Simulation summary

Compound; Space group; System; Functional; κ_L ∥ a (within one 100 nm grain) [W/(m K)]; κ_L along b in a single 100 nm grain [W/(m K)]; c-axis lattice thermal conductivity of a single 100 nm grain [W/(m K)]
Bi2CaO6; P42/mnm; T = 300 K; r2SCAN; 5.9; 5.9; 4.5
Mg2MoN4Zn; I-42m; T = 600 K; r2SCAN; 8.2; 8.2; 5.7
TbRhO3; Pnma; at 300 K; r2SCAN; 4.7; 4.1; 3.8
La2MnO6; C2/c; T = 600 K; r²SCAN+U; 1.2; 1.6; 1.8
IrO6Pt2; C2/m; T = 300 K; r²SCAN+rVV10; 36; 65; 29
CaCoOS; P63mc; T = 300 K; r2SCAN; 7.2; 7.2; 4.2
Ba3SrS4; Cmmm; at 300 K; r²SCAN+rVV10; 2.8; 2.5; 3.0
CaZnSbF; P4/nmm; at 300 K; r2SCAN; 2.0; 2.0; 0.83
O4WZr; I41/amd; T = 600 K; r²SCAN+U; 6.1; 6.1; 6.3
AsMnO6Pt; C2/c; T = 300 K; r²SCAN+U; 10; 9.5; 3.6
Se3V; P21/m; T = 300 K; r²SCAN+rVV10; 0.50; 6.0; 0.57
GeNiO6Te; P-31c; T = 600 K; r²SCAN+U; 5.4; 5.4; 3.7
Y2Ag2Se3S; Cm; at 300 K; r2SCAN; 1.1; 1.1; 0.97
F6MoW; R-3; T = 300 K; r²SCAN+U; 4.4; 4.4; 6.9
Cu2Na2O6Te; C2/m; T = 600 K; r2SCAN; 2.5; 4.3; 1.6
NiBSe3; C2/m; at 300 K; r²SCAN+rVV10; 18; 16; 2.5